{"formula": "La3Al2", "sg": "Imm2", "case": "spin-orbit: if heavy", "xc": "DFT-r2SCAN", "r2SCAN logarithmically averaged phonon energy ħω_log, with the spin-orbit coupling correction if any [meV]": 6.9, "clean-limit λ_L (r2SCAN, SOC-corrected where applicable) [nm]": 89, "coherence length ξ of the defect-free superconductor from r2SCAN, with any correction for spin-orbit interaction [nm]": 309, "superconducting gap variation across the Fermi surface (r2SCAN, SOC-corrected where applicable) [%]": 43, "λ × mean-squared phonon energy from r2SCAN (SOC correction included, if any) [meV²]": 93}
{"formula": "Ti4BN2", "sg": "Cmcm", "case": "spin-orbit: if heavy", "xc": "DFT-r2SCAN", "r2SCAN logarithmically averaged phonon energy ħω_log, with the spin-orbit coupling correction if any [meV]": 31.2, "clean-limit λ_L (r2SCAN, SOC-corrected where applicable) [nm]": 83, "coherence length ξ of the defect-free superconductor from r2SCAN, with any correction for spin-orbit interaction [nm]": 413, "superconducting gap variation across the Fermi surface (r2SCAN, SOC-corrected where applicable) [%]": 116, "λ × mean-squared phonon energy from r2SCAN (SOC correction included, if any) [meV²]": 693, "clean-limit depairing current density [MA/cm²]": 3.54}
{"formula": "SrNi3Ga2", "sg": "Cmmm", "case": "spin-orbit: if heavy", "xc": "DFT-r2SCAN", "r2SCAN logarithmically averaged phonon energy ħω_log, with the spin-orbit coupling correction if any [meV]": 14.1, "clean-limit λ_L (r2SCAN, SOC-corrected where applicable) [nm]": 49, "coherence length ξ of the defect-free superconductor from r2SCAN, with any correction for spin-orbit interaction [nm]": 688, "λ × mean-squared phonon energy from r2SCAN (SOC correction included, if any) [meV²]": 116}
{"formula": "ScZr4N4", "sg": "C2/m", "case": "spin-orbit: if heavy", "xc": "DFT-r2SCAN", "r2SCAN logarithmically averaged phonon energy ħω_log, with the spin-orbit coupling correction if any [meV]": 29.0, "clean-limit λ_L (r2SCAN, SOC-corrected where applicable) [nm]": 66, "coherence length ξ of the defect-free superconductor from r2SCAN, with any correction for spin-orbit interaction [nm]": 59, "superconducting gap variation across the Fermi surface (r2SCAN, SOC-corrected where applicable) [%]": 43, "λ × mean-squared phonon energy from r2SCAN (SOC correction included, if any) [meV²]": 942, "μ₀H_c(0 K) [mT]": 65}
{"formula": "NaSc2S3", "sg": "P-3m1", "case": "spin-orbit: if heavy", "xc": "DFT-r2SCAN", "r2SCAN logarithmically averaged phonon energy ħω_log, with the spin-orbit coupling correction if any [meV]": 21.9, "clean-limit λ_L (r2SCAN, SOC-corrected where applicable) [nm]": 74, "coherence length ξ of the defect-free superconductor from r2SCAN, with any correction for spin-orbit interaction [nm]": 3032, "λ × mean-squared phonon energy from r2SCAN (SOC correction included, if any) [meV²]": 216}
{"formula": "Sc5O7", "sg": "C2/m", "case": "spin-orbit: if heavy", "xc": "DFT-r2SCAN", "r2SCAN logarithmically averaged phonon energy ħω_log, with the spin-orbit coupling correction if any [meV]": 40.8, "λ × mean-squared phonon energy from r2SCAN (SOC correction included, if any) [meV²]": 607, "μ₀H_c(0 K) [mT]": 0}
{"formula": "Hf2TaB6", "sg": "P6/mmm", "xc": "Eliashberg theory (on r²SCAN's linear response, with PBEsol's spin-orbit correction)", "r2SCAN logarithmically averaged phonon energy ħω_log, with the spin-orbit coupling correction if any [meV]": 32.0}
{"formula": "Sc4ZrN4", "sg": "Cm", "case": "spin-orbit: if heavy", "xc": "DFT-r2SCAN", "r2SCAN logarithmically averaged phonon energy ħω_log, with the spin-orbit coupling correction if any [meV]": 40.0, "clean-limit λ_L (r2SCAN, SOC-corrected where applicable) [nm]": 61, "coherence length ξ of the defect-free superconductor from r2SCAN, with any correction for spin-orbit interaction [nm]": 3585, "λ × mean-squared phonon energy from r2SCAN (SOC correction included, if any) [meV²]": 703}
{"formula": "Sc3AsS2", "sg": "P-3m1", "case": "spin-orbit: if heavy", "xc": "DFT-r2SCAN", "r2SCAN logarithmically averaged phonon energy ħω_log, with the spin-orbit coupling correction if any [meV]": 20.2, "clean-limit λ_L (r2SCAN, SOC-corrected where applicable) [nm]": 48, "superconducting coherence length in the clean limit [nm]": 392, "superconducting gap variation across the Fermi surface (r2SCAN, SOC-corrected where applicable) [%]": 67, "λ × mean-squared phonon energy from r2SCAN (SOC correction included, if any) [meV²]": 259}
{"formula": "ScZr7", "sg": "P-6m2", "case": "spin-orbit: if heavy", "xc": "DFT-r2SCAN", "r2SCAN logarithmically averaged phonon energy ħω_log, with the spin-orbit coupling correction if any [meV]": 14.6, "clean-limit λ_L (r2SCAN, SOC-corrected where applicable) [nm]": 67, "coherence length ξ of the defect-free superconductor from r2SCAN, with any correction for spin-orbit interaction [nm]": 2027, "λ × mean-squared phonon energy from r2SCAN (SOC correction included, if any) [meV²]": 102}